DFT results

Crystal	System	Functional	Remark	Result
elementary step cyclo[C(C(C)(CH3))CHCHC(CH3)CHCH]* + O* -> cyclo[C(C(C)(CH3))CHCHC(CH2)CHCH]* + OH* on the Ru(0001) surface	-	harmonic transition-state theory on RPBE//rev-vdW-DF2	-	log10 of the forward rate coefficient in s⁻¹ per surface site at 200 °C, for unit coverages of the reactants -4.1; log10 of the forward rate coefficient in s⁻¹ per surface site at 300 °C, for unit coverages of the reactants -1.1; log10 of the forward rate coefficient in s⁻¹ per surface site at 400 °C, for unit coverages of the reactants 1.0; log10 of the reverse rate constant in s⁻¹ at 300 °C, per site at unit coverages 3.4
dissociation of H from adsorbed SiHOC(CH3)(CHC(CH3)(O)), leaving SiOC(CH3)(CHC(CH3)(O))* with H* also adsorbed, at Mo(111)	-	harmonic transition-state theory on rev-vdW-DF2	this method missed its lab check on barriers; the barrier may be far too high, as the path may not begin at the reactant's lowest pose	log10 of the forward rate constant in s⁻¹ at 200 °C 10.2; log10 of the forward rate constant in s⁻¹ at 300 °C 10.8; log10 of the forward rate constant in s⁻¹ at 400 °C 11.2; log10 of the reverse rate constant in s⁻¹ at 300 °C, per site at unit coverages 8.0
reaction AlH2(N(CH3)3)* → AlH(N(CH3)3)* + H* on Al-terminated θ-CuAl2(001)	-	harmonic transition-state theory on r²SCAN+rVV10//rev-vdW-DF2	the same calculation in rev-vdW-DF2 missed its lab check on barriers; the surface itself rearranges	log10 of the forward rate constant in s⁻¹ at 200 °C 8.1; log10 of the forward rate constant in s⁻¹ at 300 °C 9.0; log10 of the forward rate constant in s⁻¹ at 400 °C 9.7; log10 of the reverse rate constant in s⁻¹ at 300 °C, per site at unit coverages 11.8
decomposition of chemisorbed or physisorbed CH3C(O)CC(CH3)O to surface-bound CH3CCC(CH3)O and O on Al/Rh-terminated RhAl(110)	-	harmonic transition-state theory on r²SCAN+rVV10//rev-vdW-DF2	the same calculation in rev-vdW-DF2 missed its lab check on barriers	log10 of the forward rate constant in s⁻¹ at 200 °C 4.7; log10 of the forward rate constant in s⁻¹ at 300 °C 6.1; log10 of the forward rate constant in s⁻¹ at 400 °C 7.0; log10 of the reverse rate constant in s⁻¹ at 300 °C, per site at unit coverages 3.3
elementary step SiH3* + * → SiH2* + H* on Cu(111)	-	harmonic transition-state theory on optB88-vdW//rev-vdW-DF2	the same calculation in rev-vdW-DF2 missed its lab check on barriers	log10 of the forward rate constant in s⁻¹ at 200 °C 8.1; log10 of the forward rate constant in s⁻¹ at 300 °C 8.8; log10 of the forward rate constant in s⁻¹ at 400 °C 9.4; log10 of the reverse rate constant in s⁻¹ at 300 °C, per site at unit coverages 10.8
the reaction SiC* → C* + Si* on Ir(111)	-	harmonic transition-state theory on optB88-vdW//rev-vdW-DF2	the same calculation in rev-vdW-DF2 missed its lab check on barriers	log10 of the forward rate constant in s⁻¹ at 200 °C 10.4; log10 of the forward rate constant in s⁻¹ at 300 °C 10.7; log10 of the forward rate constant in s⁻¹ at 400 °C 11.0; log10 of the reverse rate constant in s⁻¹ at 300 °C, per site at unit coverages 6.3
the reaction SiCl3F* → SiCl2F* + Cl* on Si-terminated IrSi(011) (axes b < a < c)	-	harmonic transition-state theory on optB88-vdW//rev-vdW-DF2	the same calculation in rev-vdW-DF2 missed its lab check on barriers	log10 of the forward rate constant in s⁻¹ at 200 °C 3.3; log10 of the forward rate constant in s⁻¹ at 300 °C 4.9; log10 of the forward rate constant in s⁻¹ at 400 °C 6.0; log10 of the reverse rate constant in s⁻¹ at 300 °C, per site at unit coverages -8.1; log10 of the reactive sticking coefficient at 300 °C -7.0
Ta(CH2)* → Ta* + CH2* on the Si-terminated (10-12) surface of TaSi2	-	harmonic transition-state theory on RPBE//rev-vdW-DF2	the barrier may be too low, as DFT didn't follow the whole path	log10 of the forward rate constant in s⁻¹ at 200 °C -1.2; log10 of the forward rate constant in s⁻¹ at 300 °C 1.3; log10 of the forward rate constant in s⁻¹ at 400 °C 3.0
the reaction SiH3I* → SiH3* + I* on Co/Si-terminated CoSi(100)	-	harmonic transition-state theory on rev-vdW-DF2	this method missed its lab check on barriers; it probably has a faster way to split	log10 of the forward rate constant in s⁻¹ at 200 °C 9.6; log10 of the forward rate constant in s⁻¹ at 300 °C 10.1; log10 of the forward rate constant in s⁻¹ at 400 °C 10.5; log10 of the reverse rate constant in s⁻¹ at 300 °C, per site at unit coverages 9.1; log10 of the reactive sticking coefficient at 300 °C 0.0
Langmuir–Hinshelwood step H2* + Cl* → HCl* + H* on Al-terminated Al3Ta(110)	-	harmonic transition-state theory on optB88-vdW//rev-vdW-DF2	the same calculation in rev-vdW-DF2 missed its lab check on barriers	log10 of the forward rate coefficient in s⁻¹ per surface site at 200 °C, for unit coverages of the reactants -4.9; log10 of the forward rate coefficient in s⁻¹ per surface site at 300 °C, for unit coverages of the reactants -2.3; log10 of the forward rate coefficient in s⁻¹ per surface site at 400 °C, for unit coverages of the reactants -0.4; log10 of the reverse rate constant in s⁻¹ at 300 °C, per site at unit coverages 12.6
decomposition of chemisorbed or physisorbed SiHCl2 to surface-bound SiCl2 and H on Ni/Si-terminated NiSi(111)	-	harmonic transition-state theory on RPBE//rev-vdW-DF2	-	log10 of the forward rate constant in s⁻¹ at 200 °C 8.3; log10 of the forward rate constant in s⁻¹ at 300 °C 9.0; log10 of the forward rate constant in s⁻¹ at 400 °C 9.6; log10 of the reverse rate constant in s⁻¹ at 300 °C, per site at unit coverages 4.6
cyclo[CH(SiI3)CHCHCHCH]* → cyclo[CH(SiI2)CHCHCHCH]* + I* on Ru/Si-terminated CsCl-type RuSi(110)	-	harmonic transition-state theory on RPBE//rev-vdW-DF2	-	log10 of the forward rate constant in s⁻¹ at 200 °C 4.1; log10 of the forward rate constant in s⁻¹ at 300 °C 5.6; log10 of the forward rate constant in s⁻¹ at 400 °C 6.6; log10 of the reverse rate constant in s⁻¹ at 300 °C, per site at unit coverages -5.1; log10 of the reactive sticking coefficient at 300 °C -15.3
the reaction CH3C(CH2)NCCH3* → CH3C(CH)NCCH3* + H* on Si-terminated CoSi2(111)	-	harmonic transition-state theory on r²SCAN+rVV10//rev-vdW-DF2	the same calculation in rev-vdW-DF2 missed its lab check on barriers	log10 of the forward rate constant in s⁻¹ at 200 °C 9.8; log10 of the forward rate constant in s⁻¹ at 300 °C 10.0; log10 of the forward rate constant in s⁻¹ at 400 °C 10.2; log10 of the reverse rate constant in s⁻¹ at 300 °C, per site at unit coverages 7.9
Rh(cyclo[CCHCHCHCH])(cod)* dissociation on Rh(211) (yielding Rh(cod)* + cyclo[CCHCHCHCH]*)	cod: 1,5-cyclooctadiene	harmonic transition-state theory on RPBE//rev-vdW-DF2	no saddle, and the path may rise further	log10 of the forward rate constant in s⁻¹ at 200 °C 7.8; log10 of the forward rate constant in s⁻¹ at 300 °C 8.7; log10 of the forward rate constant in s⁻¹ at 400 °C 9.4; log10 of the reverse rate constant in s⁻¹ at 300 °C, per site at unit coverages 4.7
the reaction C2H4* → 2 CH2* on Sc/Si-terminated ScSi(010) (axes c < a < b)	-	harmonic transition-state theory on rev-vdW-DF2	this method missed its lab check on barriers; the program warned about an electronic state	log10 of the forward rate constant in s⁻¹ at 200 °C -6.2; log10 of the forward rate constant in s⁻¹ at 300 °C -2.8; log10 of the forward rate constant in s⁻¹ at 400 °C -0.4; log10 of the reverse rate constant in s⁻¹ at 300 °C, per site at unit coverages 3.0; log10 of the reactive sticking coefficient at 300 °C -10.9
the reaction TaH2* + H* → TaH* + H2* on N-terminated ε-TaN(10-11)	-	harmonic transition-state theory on optB88-vdW//rev-vdW-DF2	the same calculation in rev-vdW-DF2 missed its lab check on barriers; freeing the products takes more than this barrier; an earlier saddle may be higher; a reactant or product has no intact minimum	log10 of the forward rate coefficient in s⁻¹ per surface site at 200 °C, for unit coverages of the reactants -2.2; log10 of the forward rate coefficient in s⁻¹ per surface site at 300 °C, for unit coverages of the reactants 0.6; log10 of the forward rate coefficient in s⁻¹ per surface site at 400 °C, for unit coverages of the reactants 2.5
the reaction Al(N(CH3)2)2(iPr-amd)* → Al(N(CH3)2)(iPr-amd)* + N(CH3)2* on Al/Co-terminated CoAl(110)	iPr-amd: N,N'-diisopropylacetamidinate	harmonic transition-state theory on RPBE//rev-vdW-DF2	the reactant is unbound in this method, so this means little	log10 of the forward rate constant in s⁻¹ at 200 °C 7.7; log10 of the forward rate constant in s⁻¹ at 300 °C 8.7; log10 of the forward rate constant in s⁻¹ at 400 °C 9.4
elementary step cyclo[CH(SiI2)CHCHCHCH]* → c-C5H5* + SiI2* on the silicon-terminated tetragonal MoSi2(112) surface	-	harmonic transition-state theory on optB88-vdW//rev-vdW-DF2	the same calculation in rev-vdW-DF2 missed its lab check on barriers; the surface itself rearranges	log10 of the forward rate constant in s⁻¹ at 200 °C 2.1; log10 of the forward rate constant in s⁻¹ at 300 °C 4.2; log10 of the forward rate constant in s⁻¹ at 400 °C 5.7
reaction HCl* → Cl* + H* on Si-terminated C54-TiSi2(111) precovered with 10.3 Cl per nm²	periodic surface cell of 1.36 square nanometres	harmonic transition-state theory on RPBE//rev-vdW-DF2	the surface itself rearranges; the layer rearranges into a lower form than its reference; an adsorbed state may be short-lived; the layer has a lower arrangement that the search missed; counts from the reactant's rearranged layer; may include a further rebuilding of the surface; the saddle is mainly another motion than the bond's breaking	log10 of the forward rate constant in s⁻¹ at 200 °C -0.3; log10 of the forward rate constant in s⁻¹ at 300 °C 1.8; log10 of the forward rate constant in s⁻¹ at 400 °C 3.2; log10 of the reverse rate constant in s⁻¹ at 300 °C, per site at unit coverages 2.8
C–C bond cleavage (C2* → 2 C*) on the Al-terminated (100) surface of RuAl	-	harmonic transition-state theory on RPBE//rev-vdW-DF2	-	log10 of the forward rate constant in s⁻¹ at 200 °C -13.6; log10 of the forward rate constant in s⁻¹ at 300 °C -9.0; log10 of the forward rate constant in s⁻¹ at 400 °C -5.8; log10 of the reverse rate constant in s⁻¹ at 300 °C, per site at unit coverages -0.6
the reaction Si3H8* + Br* → SiH3SiH2SiH2* + HBr* on Si-terminated ZrSi2(021) (axes c < a < b)	-	harmonic transition-state theory on rev-vdW-DF2	this method missed its lab check on barriers; a pose with a barely broken bond is lower	log10 of the forward rate coefficient in s⁻¹ per surface site at 200 °C, for unit coverages of the reactants -5.2; log10 of the forward rate coefficient in s⁻¹ per surface site at 300 °C, for unit coverages of the reactants -2.0; log10 of the forward rate coefficient in s⁻¹ per surface site at 400 °C, for unit coverages of the reactants 0.2
the reaction Ti(CH3CH(CH3)O)3(NH3)* → Ti(CH3CH(CH3)OH)(CH3CH(CH3)O)2(NH2)* on N/Ti-terminated TiN(100)	-	harmonic transition-state theory on r²SCAN+rVV10//rev-vdW-DF2	the same calculation in rev-vdW-DF2 missed its lab check on barriers	log10 of the forward rate constant in s⁻¹ at 200 °C 4.4; log10 of the forward rate constant in s⁻¹ at 300 °C 5.8; log10 of the forward rate constant in s⁻¹ at 400 °C 6.9; log10 kb(300 °C) in s⁻¹, backward reaction 10.4
SiH3CH2CHCH2* dissociation to SiH2CH2CHCH2* + H* on Ni-terminated δ-Ni2Si(100) (cell axes ordered b < a < c)	-	harmonic transition-state theory on optB88-vdW//rev-vdW-DF2	the same calculation in rev-vdW-DF2 missed its lab check on barriers; it probably has a faster way to split	log10 of the forward rate constant in s⁻¹ at 200 °C 13.0; log10 of the forward rate constant in s⁻¹ at 300 °C 13.0; log10 of the forward rate constant in s⁻¹ at 400 °C 13.0; log10 of the reverse rate constant in s⁻¹ at 300 °C, per site at unit coverages 11.7; log10 of the reactive sticking coefficient at 300 °C 0.0
surface reaction CH3N(ads) → CH2N(ads) + H(ads) on the Mo/N-terminated (001) plane of β-Mo2N	-	harmonic transition-state theory on optB88-vdW//rev-vdW-DF2	the same calculation in rev-vdW-DF2 missed its lab check on barriers	log10 of the forward rate constant in s⁻¹ at 200 °C 7.5; log10 of the forward rate constant in s⁻¹ at 300 °C 8.2; log10 of the forward rate constant in s⁻¹ at 400 °C 8.8; log10 of the reverse rate constant in s⁻¹ at 300 °C, per site at unit coverages 7.0